Computed values

Rh in No. 225, cleavage fracture on a (111) plane decorated with Re_Rh substitutional defects, 4.0 Re per nm² or 1 per 4 primitive cells of the plane, neutral cell, cut between atomic planes 2.19 Å apart | r²SCAN (remark: r2SCAN probably overstates the clean faces' magnetism) | unrelaxed W_sep at large separation: 5.034 J m-2